Simulation summary

- Mo(110) with no preadsorbed species, band of the bend of CH bonded to two C and N (the higher in wavenumber of 2 such; 2 modes per cell) at the reacting site after the step SiH3(NiPr2) → SiH3* + NiPr2*, cell area 1.1 nm²: r2SCAN+rVV10 (remark: such values missed their lab check in r2SCAN+rVV10; the product may have lower forms) intensity-weighted centroid of the harmonic frequencies 1333 cm-1
- vacuum-separated ZrO2 (001) slab containing 6 cation planes and constructed from the non-centrosymmetric orthorhombic structure (space group Pca2_1), polar axis along c, 1×2 supercell (53 Å²) with 2 OH⁻ adsorbed on the positive surface and 2 H⁺ on the negative surface, 2 Y substituting for Zr and 1 oxygen vacancy, dopants in the outermost cation layer of the negative polar surface: r2SCAN+rVV10 (remark: not checked against measurements; includes a lasting rearrangement of the host; sensitive to the arrangement of H) change in vacuum-level discontinuity on dopant incorporation (surface with positive polarization charge minus surface with negative polarization charge) -0.80 eV
- α-cristobalite SiO2(101) surface with 4.9 single silanol groups per nm², band of the C-C stretch of CH2 bonded to C and N (2 modes per cell) at the reacting site after the step O-H* + SiMe3(NC4H8) → O-SiMe2(NC4H8)* + CH4, cell area 1.6 nm²: DFT (PBEsol) (remark: the product may have lower forms) mean bond length ⟨r⟩ of the stretching bonds 1.532 Å
- Si (Fd-3m), Si-site Rh impurity at the 90-degree Shockley partial dislocation, Burgers vector 1/6⟨112⟩, line along ⟨110⟩, glide plane (111), core structure: glide set, with the single-period reconstruction, one defect per 15.4 Å of line: DFT (r2SCAN) (remark: this method missed its lab check) binding energy to the dislocation (positive = attractive) for a mid-gap Fermi level, charge state -1 at the core and +1 in the bulk 1.28 eV, E_b to the dislocation (q = +1, E_b > 0 attractive) 0.75 eV, E_b to the dislocation (q = 0, E_b > 0 attractive) 1.13 eV, E_b to the dislocation (q = -1, E_b > 0 attractive) 1.66 eV
- Rh (Fm-3m), randomly distributed substitutional Ga on Rh sites, c = 12.0/100 per lattice site: DFT (PBEsol) shortest Ga–Ga distance 2.71 Å, closest Ga···Rh contact 2.57 Å, shortest Rh–Rh distance 2.62 Å
- V_O–N complex near the m-HfO2(001)/a-SiO2 interface, located in the monoclinic-phase HfO2, 2.5 Å off interface #1: TASK (remark: one site in one model; shallow levels aren't counted; includes a wider rearrangement of the stack) thermodynamically stable charge state at E_F = E_VBM of monoclinic HfO2 4 e, lowest-formation-energy charge state for E_F at the conduction band edge of m-HfO2 -1 e
- reaction of W(OH)3F3 with H2O to form W(OH)4F2 and HF in the gas phase: CCSD(T)//ωB97X-D3(BJ) (remark: the same calculation in ωB97M-V missed its lab check on transition metals' reaction enthalpies) H(products) − H(reactants) at 298 K 27.5 kJ/mol
- InMe3 adsorbed on fluorinated α-Al2O3(0001), with 5.1 terminal F and 5.1 bridging F per nm², coverage 0.73 × 10¹⁴ cm⁻², molecular state: r2SCAN+rVV10 (remark: partly dissociated, with a bond stretched by over 18%; at best metastable, as a reacted form is lower in r2SCAN+rVV10; a bond of the surface opens) net Bader charge of the adsorbate 0.14 e, E_vac(after adsorption) − E_vac(before adsorption) -2.03 eV